An yttrium-on-gallium substitution in cubic GaAs (charge state 0, defect concentration 1×10²⁰ cm⁻³, T = 300 K, within the RTA) was studied in HSE06 (partly with r2SCAN force constants) + T-matrix and Boltzmann transport (remark: the same calculation in r2SCAN missed its lab check; from a small supercell, whose images affect the defect strongly), where its ν at 50% cumulative κ_L equals 2.2 THz and its phonon MFP at 50% thermal conductivity accumulation equals 97 nm.